Simulation summary

Q: What does r²SCAN give for carbon impurity at the (20-21)[1-210] symmetric tilt boundary in hexagonal close-packed ruthenium (solute coverage of one atom per 0.72 nm²) (remark: not checked against measurements; the host has moments that may be an artifact)?
A: The energy to move an interstitial solute from bulk Ru to the free surface, solute as found on cleavage (negative if bound) is -1.29 eV.